| Crystal | Space group | Theory | Result |
|---|---|---|---|
| trigonal Be₃Cu₂Ni | P3̄m1, no. 164 | r2SCAN meta-GGA | magnetic moment per atom 0.00 Bohr magnetons per atom |
| cubic InLa₂Sc | Fm3̄m, no. 225 | DFT (PBE) | ρ_calc 5.91 g cm⁻³; crystal binding energy relative to isolated atoms 3.90 eV/atom; N(EF) 1.65 per eV per atom |